First-principles data

r2SCAN+rVV10 predicts that Ca2P (I4/mmm) has a minimum calcium–phosphorus bond distance d_min of 2.87 Å.

DFT (r2SCAN) gives trigonal Sc3N2S (P-3m1) a minimum scandium–nitrogen bond distance d_min of 2.21 Å and a minimum scandium–sulfur bond distance d_min of 2.60 Å.